Task: estimate the RPA@r2SCAN result for Ti₂TaSiGe₅ (C2, no. 5).
Answer: formation energy -0.36 eV/atom